Simulation summary

formula	symmetry	system	functional	remark	result
ordered Hf0.5Zr0.5O2	Pc, no. 7	native O interstitial, net spin 1 μB at charge +1 and 0 μB at charge 0	HISS	one charge is never the lowest (negative U); the host also self-traps holes; such values missed their lab check	vertical absorption energy for exciting a valence band electron to the defect at charge +1 2.74 eV
RhSi	Pnma, no. 62	Br_i diffusion, at rest Br takes a site of Si and pushes that atom out, at the highest saddle for diffusion in three dimensions, Br next to 3 Rh and 3 Si, host Si displaced off the lattice sites	r²SCAN	-	shortest Br-Rh interatomic distance 2.25 Å; shortest Br-Si interatomic distance 2.38 Å; offset of the bromine atom from the closest occupied rhodium site (perfect-crystal position) 1.59 Å; separation between the bromine atom and the closest vacant silicon lattice site 2.1 Å; site-to-site distance d for the Br jump 3.07 Å